DFT results

At the PBE0-D3(BJ)//ωB97X-D3(BJ) level, the reactant complex of the gas-phase protolysis Ir(acac)(cod) + CH3CH(CH3)OH → Ir(CH3CH(CH3)O)(cod) + Hacac (singlet; Hacac: acetylacetone (enol), acac: acetylacetonate, cod: 1,5-cyclooctadiene) (remark: not checked against measurements) shows a 298 K enthalpy referenced to the isolated reactants of -31.8 kJ/mol.

At the PW6B95-D3(BJ)//ωB97X-D3(BJ) level, the product complex of the gas-phase ligand exchange Co(tmeda)Cl2 + SiH2I2 → Co(tmeda)ClI + SiH2ClI (quartet; tmeda: tetramethylethylenediamine) (remark: not checked against measurements) shows a 298 K enthalpy referenced to the isolated reactants of -55.2 kJ/mol.

At the ωB97M-V//ωB97X-D3(BJ) level, the pre-reaction complex of the gas-phase protolysis IrF6 + CH3C(O)OH → Ir(CH3C(O)O)F5 + HF (spin multiplicity 4) (remark: not checked against measurements; strong spin-orbit coupling is left out) shows a 298 K enthalpy referenced to the isolated reactants of -5.0 kJ/mol.

At the ωB97M-V//ωB97X-D3(BJ) level, the product complex of the gas-phase ligand exchange Nb((CH3)3CN)(N(CH3)2)3 + AlH(CH3)2 → NbH((CH3)3CN)(N(CH3)2)2 + Al(N(CH3)2)(CH3)2 (in the singlet electronic state) (remark: not checked against measurements) shows a 298 K enthalpy referenced to the isolated reactants of -196.6 kJ/mol.

According to PBE0-D3(BJ)//ωB97X-D3(BJ), a ligand-transfer intermediate in the gas-phase reaction TaH2Br3 + AlH3 → TaH3Br2 + AlH2Br (singlet state, old and new bonds both present) (remark: not checked against measurements) has a 298 K enthalpy referenced to the isolated reactants of -136.9 kJ/mol.

According to PW6B95-D3(BJ)//ωB97X-D3(BJ), the product adduct in the gas-phase ligand-exchange reaction of Rh(CH2CHCH2)(CO)2 with SiCl(CH3)3 to give RhCl(CO)2 and Si(CH2CHCH2)(CH3)3 (in the singlet electronic state) (remark: not checked against measurements) has a 298 K enthalpy referenced to the isolated reactants of 17.3 kJ/mol.

According to ωB97M-V//ωB97X-D3(BJ), the reactant complex of the gas-phase abstraction Rh(MeCp)(chd) + NH2 → Rh(cyclo[CH2CHCHCHCHCH])(MeCp) + NH3 (doublet; chd: 1,3-cyclohexadiene) (remark: not checked against measurements) has a 298 K enthalpy referenced to the isolated reactants of -89.2 kJ/mol.

According to PW6B95-D3(BJ)//ωB97X-D3(BJ), the reactant complex of the gas-phase protolysis Sn(N(CH3)2)4 + HCOOH → Sn(N(CH3)2)3(HCOO) + HN(CH3)2 (singlet) (remark: not checked against measurements) has a 298 K enthalpy referenced to the isolated reactants of -48.1 kJ/mol.

According to PBE0-D3(BJ)//ωB97X-D3(BJ), the complex of the products Ga(N(CH3)2)F2 and Al(N(CH3)2)2F formed in the gas-phase ligand exchange of GaF3 with Al(N(CH3)2)3 (in the singlet electronic state) (remark: not checked against measurements) has a 298 K enthalpy referenced to the isolated reactants of -337.5 kJ/mol.

According to PW6B95-D3(BJ)//ωB97X-D3(BJ), the initial complex of NbH2Cl3 with AlH3 on the gas-phase ligand-exchange pathway to NbH3Cl2 + AlH2Cl (in the singlet electronic state) (remark: not checked against measurements) has a 298 K enthalpy referenced to the isolated reactants of -143.1 kJ/mol.

According to ωB97M-V//ωB97X-D3(BJ), an intermediate of the gas-phase ligand exchange Ni(Me-amd)2 + AlH3 → NiH(Me-amd) + AlH2(Me-amd) (singlet, with both the old and the new bonds; Me-amd: N,N'-dimethylacetamidinate) (remark: not checked against measurements; spin-contaminated) has a 298 K enthalpy referenced to the isolated reactants of -217.4 kJ/mol.

At the ωB97M-V//ωB97X-D3(BJ) level, the reactant complex of the gas-phase reaction MoCp2 + Si(OH)(CH3)(OSiH3)2 → MoH(OSi(CH3)(OSiH3)2)Cp2 (triplet; second reactant: a molecular model of a silanol beside a methyl; surface modeled: a low-k organosilicate) (remark: not checked against measurements) shows a 298 K enthalpy referenced to the isolated reactants of -41.6 kJ/mol.

According to PW6B95-D3(BJ)//ωB97X-D3(BJ), the pre-reaction complex of the gas-phase abstraction Sb(N(CH3)2)3 + Cl → Sb(CH3NCH2)(N(CH3)2)2 + HCl (spin-1/2 state) (remark: not checked against measurements) has a 298 K enthalpy referenced to the isolated reactants of -172.0 kJ/mol.

According to ωB97M-V//ωB97X-D3(BJ), the initial complex of Hf(CH3)3F with Al(CH3)3 on the gas-phase ligand-exchange pathway to Hf(CH3)4 + Al(CH3)2F (in the singlet electronic state) (remark: not checked against measurements) has a 298 K enthalpy referenced to the isolated reactants of -74.3 kJ/mol.

At the r2SCAN-D4//ωB97X-D3(BJ) (ωB97X-V for some structures) level, the product adduct in the gas-phase ligand-exchange reaction of MoO2(C2H5)Br with Zn(C2H5)2 to give MoO2(C2H5)2 and Zn(C2H5)Br (in the singlet electronic state) (remark: not checked against measurements) shows a 298 K enthalpy referenced to the isolated reactants of -107.7 kJ/mol.

According to PBE0-D3(BJ)//ωB97X-D3(BJ), the product complex of the gas-phase ligand exchange Nb(CH3O)5 + AlCl3 → Nb(CH3O)4Cl + Al(CH3O)Cl2 (singlet) (remark: not checked against measurements) has a 298 K enthalpy referenced to the isolated reactants of -243.2 kJ/mol.